RPBE at r2SCAN's lattice gives B on Si's site next to C on O's site in α-quartz SiO2 (P3221) (charge +1, C1 symmetry, local vibrational mode: the highest of 4, mainly a stretch of O-C) (remark: its lab check passed, but had no case like this) a vibrational frequency in the harmonic approximation of 1451 cm-1.
HSE06 + one-dimensional multiphonon theory gives Pt incorporated on the Si sublattice (Pt_Si) in 4H-silicon carbide (hexagonal Si site, spin moment 0 μB in charge state +2 and 1 μB in charge state +1) (remark: such values missed their lab check badly, and real capture can be far faster) a direct non-radiative multiphonon capture cross-section for holes at room temperature, defect initially in charge state +1 of 2.1e-19 cm², a direct non-radiative multiphonon capture cross-section for holes at 150 K, defect initially in charge state +1 of 3.1e-20 cm², a direct non-radiative multiphonon capture cross-section for holes at 450 K, defect initially in charge state +1 of 5.8e-19 cm², a direct multiphonon hole capture coefficient at room temperature for the defect in charge state +1 of 2e-12 cm³/s and a thermal activation energy of σp near 300 K, hole capture by the defect in charge state +1 of 0.07 eV.
transition-state theory on r2SCAN+rVV10 predicts that the reaction [C4H7O]* + Ru(EtCp)2 → EtCp* + [C4H7O]Ru(EtCp)* (Ru(EtCp)2 = bis(ethylcyclopentadienyl)ruthenium) at a full inhibitor layer of butanal (bound by butanal → C4H7O* + ½ H2; 4.0 per nm²) on bare W(110) slab (1.48 nm² supercell, gas pressure 10 Pa) (remark: not checked against measurements; from a constrained structure, not a true saddle; the final products' energy is unknown; with estimated vibrations) has a log10 of the net rate per site in s⁻¹ at 150 °C, ignoring competing reactions of -57.6, a log10 of the net rate per site in s⁻¹ at 250 °C, ignoring competing reactions of -46.9 and a log10 of the net rate per site in s⁻¹ at 350 °C, ignoring competing reactions of -39.7.
ωB97X-D3(BJ) gives gaseous SiH2(OSiMe3)⁺ (singlet, cation of: dihydrido(trimethylsiloxo)silicon) a central Si partial charge (Hirshfeld) of 0.83 e, a q_Hirshfeld of each terminal H on the central Si of 0.01 e and a Hirshfeld charge on the trimethylsiloxo ligand of 0.15 e.
HSE06 (relaxed in HSE06) predicts that molecular O2 at an interstitial site in a-In-Zn-O (In:Zn atomic ratio 5:1) (next to a void, where at charge 0 it settles as triplet-state O2, both O atoms lacking metal bonds, Fermi level at the bottom of the conduction band, O2 gas as the reference state) (remark: a learned potential made the glass; not checked against measurements, and a related check on crystals missed; without dispersion; one site in one model; includes a lasting rearrangement of the glass) has a formation energy at charge -2 of 0.71 eV.
harmonic transition-state theory on r2SCAN+rVV10//rev-vdW-DF2 predicts that CH3CHCH2* → CH2CHCH2* + H* on Mo(110) (remark: the same calculation in rev-vdW-DF2 missed its lab check on barriers) has a log₁₀ of the forward rate constant kf (s⁻¹) at 200 °C of 10.6, a log₁₀ of the forward rate constant kf (s⁻¹) at 300 °C of 11.0, a log₁₀ of the forward rate constant kf (s⁻¹) at 400 °C of 11.3, a log10 of the backward rate constant in site⁻¹ s⁻¹ at 300 °C and unit coverages of 3.5 and a log10 of the reactive uptake coefficient per gas-surface collision at T = 300 °C of 0.0.
HSE06 ΔSCF on r2SCAN+rVV10 geometries predicts that a Hf atom (in Cl3Hf; bonded to 3 Cl, and to 3 O of the surface) of the adsorbed product of the step HfCl4 → HfCl3* + Cl* on bare rutile TiO2(110) (coverage 0.87 per nm²) (remark: not checked against measurements; the product may have lower forms; less sure for a transition metal in a compound) has a hafnium 4f7/2 core-electron binding energy shift (ΔCEBE) from Hf bonded to 4 Cl in gaseous HfCl4 of -1.65 eV.
r2SCAN+rVV10 gives a top In atom (originally bonded to 5 O) carrying 1 CH3COO (the surface has 1 H on its O atoms) on (111)-oriented bixbyite In2O3 with a clean surface (in-plane supercell area: 1.78 nm2) (remark: a state may be metastable) a QTAIM charge of the In atom of 1.99 e, a Σq_Bader over the ligands of -0.74 e, an outward displacement Δz of the indium atom of 0.12 Å, a smallest bond length linking the indium atom to the surface of 2.10 Å and a number of bonds still linking the In atom to the surface of 5.
RPBE ΔSCF on r2SCAN+rVV10 geometries gives a surface Co atom (bonded to 9 Co, and to C and Pt of the adsorbate; 0.2 Å above the adsorbate-free surface's top heavy atom; one of 2 alike) beside reacted Pt(MeCp)Me3 (split into C7H10Pt (on Co) and 2 × CH3 (on Co)) on Co(0001) (clean surface) (adsorption density 1.19 nm⁻²) (remark: its lab check passed, but had no case like this; its calibration, in a metal, may not carry over; other products may be lower; about the mean of a spin-split line) a Co 2p3/2 core-level binding energy relative to EF (calibrated against one experimental peak) of 778.14 eV.
LAK on r2SCAN geometries gives a Ga atom (bonded to 4 O at 1.78 to 1.89 Å) in a-In-Ga-O (cation ratio In:Ga = 1:5) (non-defective cell, melt-quench realization 2) (remark: such values missed their lab check; a learned potential made the glass) a ⁷¹Ga C_Q of 12.9 MHz.
ωB97M-V/SMD//B3LYP-D4 predicts that the seventh transition state in the aqueous cleavage of the Si-N bond of Si(NH2)3-N(SiH3)2 (a cluster model of silicon nitride) by water (helped by HF) (3 further explicit waters, etchant at 1 mol/L, associative path; at this point: Si-N breaks) has a Si-N Wiberg bond order (bond to the leaving group) of 0.18, a central Si atomic charge (IAO) of 1.75 e and a q_IAO(leaving N) of -1.14 e.
optB88-vdW//r2SCAN+rVV10 predicts that the reaction [C6H5N]H* + Hf(OtBu)4 → [C6H5N]Hf(OtBu)3* + tBuOH (Hf(OtBu)4 = tetrakis(tert-butoxo)hafnium) at a full inhibitor layer of aniline (bound by aniline + OH* → C6H6N* + H2O; 4.2 per nm²) on amorphous HfO2 with 6.7 OH per nm² (1.19 nm² cell) (remark: not checked against measurements; one patch of a glass that a learned potential made) has an overall reaction energy, separated reactants to separated products of 2.09 eV.
r2SCAN + SOC + Boltzmann transport with a constant mean free path predicts that RhBe intermetallic (Pm-3m, no. 221) (structure optimized with r2SCAN) (remark: the same calculation in r2SCAN missed its lab check) has a 295 K Hall concentration (unsigned, from the mean Hall coefficient) of 4.45 ×10²² cm⁻³ and a Hall mobility at 295 K normalized to a 1 nm mean free path of 2.58 cm² V⁻¹ s⁻¹.
ωB97M-V/C-PCM//B3LYP-D4 predicts that HF-induced Si–Si bond scission in the silicon model cluster Si(SiH3)F2–SiH3 in the aqueous phase (explicit solvation by 4 further H2O, 1 mol dm⁻³ etchant, by an associative mechanism) (remark: this method missed its lab check) has a Gibbs free energy of activation ΔG‡ at 25 °C for the greatest climb from the reactants or any previously reached minimum of 73.7 kJ mol⁻¹ and a log10 of the pseudo-first-order Eyring rate constant per bond in s⁻¹ at 25 °C and 1 mol/L etchant of -0.1.
HSE06-D3(BJ)//r2SCAN+rVV10 with a ωB97M-V cluster correction gives the reaction SiH2Cl* + H* → SiH2* + HCl(g) (elimination from an adsorbed fragment; the group's Cl leaves with the other site's H) at two bonded surface atoms (Ge-SiH2Cl and Ge-H) on otherwise H-terminated Si(110) (1.25 nm² simulation cell) (remark: not checked against measurements; the path's product lies well above the lowest) a ΔE_rxn (separated products) of 3.07 eV.
ωB97M-V//r2SCAN+rVV10 gives the etch step (*Ge)2(*SiCl)SiCl + HCl(g) → (*Ge)2SiCl2 + *SiHCl (HCl breaking the Si-Si dimer bond; Ge in place of two of the site's Si neighbours) on Si(100) 2×1 with both atoms of every dimer bearing one Cl (in-plane supercell area: 1.18 nm2) (remark: not checked against measurements) a ΔE_ads before reaction (negative if bound) of -0.15 eV and an energy change from the separated reactants to the product of -0.23 eV.
scalar-relativistic Hartree-Fock gives the isolated neutral Cl–Rh diatomic system (energies in the center-of-mass system, classical scattering by the repulsive branch of the lowest state identified) (remark: not checked against measurements) a momentum-transport cross section for collisions at 100 eV of 3.78 Å², a momentum-transport cross section for collisions at 300 eV of 2.36 Å², a momentum-transport cross section for collisions at 1000 eV of 1.25 Å² and a momentum-transport cross section for collisions at 3000 eV of 0.609 Å².
DFT-r2SCAN gives F added to a threefold-coordinated C atom (bonded to three Si) near the interface of SiO2 with the polar surfaces of 4H-SiC (depth 0.9 Å in the 4H-SiC, SiO2 on C-face (000-1), interface 2) (remark: one site in one model; shallow levels aren't counted; a lower structure may be missing) a most stable charge state from the VBM to the CBM of 4H-SiC of 0.00 e.
PBE0-D3(BJ) predicts that gaseous AlEt2Cl has an interatomic distance between the central aluminum atom and the carbon atom of the ligand of 1.952 Å, an interatomic distance between the central aluminum atom and the chlorine atom of the ligand of 2.116 Å, an IAO atomic charge at the Al center of 1.09 e and a Bader partial charge on the Al centre of 2.29 e.
HSE06 (relaxed in HSE06) predicts that nitrogen incorporated in place of oxygen in a low-density amorphous InGaZnO4 network (mass density 5.24 g/cm³) (at an O position whose bonds measured 1.80 and 1.87 Å to Ga and 1.95 Å to Zn before the defect was introduced) (remark: a learned potential made the glass; not checked against measurements, and a related check on crystals missed; the RPA puts such levels lower in energy; one site in one model) has a (+/-) transition level below the conduction band of 1.04 eV.
RPBE on r2SCAN geometries gives Ti-site Mn at a (001) planar stacking fault (SF) in titanium disilicide (TiSi2) (Fddd, no. 70) (fault vector 1/4[110], cell axes ordered b < a < c) (remark: not checked against measurements; this method finds another magnetic state) a ΔE_seg (site adjacent to the fault plane, nearest position, negative = segregation favored) of -0.052 eV and a segregation energy at the lowest-energy site near the fault (negative = bound) of -0.081 eV.
HSE06 on r2SCAN geometries predicts that He interstitial at the (111) intrinsic stacking fault in aluminum arsenide (AlAs) (F-43m, no. 216) (charge state 0) (remark: not checked against measurements) has an E_seg at the most favorable fault site, negative for attraction to the fault of -0.174 eV.
collision theory for hard spheres 5 Å across gives the insertion reaction CrO2Cl2 + SiH2 → CrO2(SiH2Cl)Cl in the gas phase (remark: not checked against measurements; no saddle was found, and the real rate may be far lower; one step's saddle wasn't found in DFT; may be far slower at low pressure) a decadic logarithm of an upper limit on the reaction rate constant in cm³ per molecule per second at 100 °C in the high-pressure limit of -9.4, a decadic logarithm of an upper limit on the reaction rate constant in cm³ per molecule per second at 200 °C in the high-pressure limit of -9.3, a decadic logarithm of an upper limit on the reaction rate constant in cm³ per molecule per second at 300 °C in the high-pressure limit of -9.3 and a decadic logarithm of an upper limit on the reaction rate constant in cm³ per molecule per second at 400 °C in the high-pressure limit of -9.2.
r2SCAN+rVV10 predicts that polar orthorhombic (Pca21) Hf0.5Zr0.5O2 with Ga on 12.5% of the cation sites and Ta on 12.5% of the cation sites (stress-free, one quasi-random Hf12Zr12Ga4Ta4O64 cell, single domain, axis 1 the long one and 3 along the polarization as counted from fluorite) (remark: not checked against measurements; functionals disagree widely) has a substrate-clamped piezoelectric response d33,f along c of -5.67 pm/V.